Simulation summary

Compound; Symmetry; Theory; Result
La3MoC3; Cmcm; r²SCAN; "avg. Bader charge (La) 1.53 e; avg. Bader charge (Mo) 0.69 e; avg. Bader charge (C) -1.76 e"
BiSF; P63/mmc; r²SCAN; "avg. Bader charge (Bi) 1.73 e; avg. Bader charge (S) -0.95 e; avg. Bader charge (F) -0.78 e"
Sr2YbS3; P-3m1; r2SCAN+rVV10; "avg. Bader charge (Sr) 1.49 e; avg. Bader charge (Yb) 1.57 e; avg. Bader charge (S) -1.52 e"
Fr2TlAlCl6; Fm-3m; r2SCAN+rVV10; "avg. Bader charge (Fr) 0.89 e; avg. Bader charge (Tl) 0.76 e; avg. Bader charge (Al) 2.47 e; avg. Bader charge (Cl) -0.84 e"
HfTiInC; P63mc; r²SCAN; "avg. Bader charge (Hf) 1.57 e; avg. Bader charge (Ti) 1.50 e; avg. Bader charge (In) -0.86 e; avg. Bader charge (C) -2.21 e"
RbCd(CO3)F; P-6m2; r²SCAN; "avg. Bader charge (Rb) 0.89 e; avg. Bader charge (Cd) 1.44 e; avg. Bader charge (C) 2.35 e; avg. Bader charge (O) -1.29 e; avg. Bader charge (F) -0.80 e"
CaAu2Zn2; I4/mmm; r²SCAN; "avg. Bader charge (Ca) 1.47 e; avg. Bader charge (Au) -1.09 e; avg. Bader charge (Zn) 0.36 e"
Co4Ni2Pd3; C2/m; r²SCAN; "avg. Bader charge (Co) 0.25 e; avg. Bader charge (Ni) 0.03 e; avg. Bader charge (Pd) -0.35 e"
Na4SnSi2Se6; C2; r²SCAN; "avg. Bader charge (Na) 0.86 e; avg. Bader charge (Sn) 0.97 e; avg. Bader charge (Si) 1.68 e; avg. Bader charge (Se) -1.29 e"
Ti6Sn2As; P-62m; r²SCAN; "avg. Bader charge (Ti) 0.98 e; avg. Bader charge (Sn) -1.80 e; avg. Bader charge (As) -2.26 e"
CuP4Se3Cl; P21/c; r2SCAN+rVV10; "avg. Bader charge (Cu) 0.55 e; avg. Bader charge (P) 0.19 e; avg. Bader charge (Se) -0.22 e; avg. Bader charge (Cl) -0.64 e"
Tl2TiCl5; Pmmm; r2SCAN+U+rVV10; "avg. Bader charge (Tl) 0.80 e; avg. Bader charge (Ti) 1.92 e; avg. Bader charge (Cl) -0.70 e"